With r2SCAN with semicore states, we obtain for an O atom (bonded to 2 In and 1 Zn at 1.94 to 2.07 Å) in low-density a-InGaZnO4 (ρ = 5.53 g/cm³) (defect-free quenched configuration #5) (remark: such values missed their lab check; a learned potential made the glass) an electric quadrupole coupling constant C_Q of the O-17 nucleus of 4.74 MHz.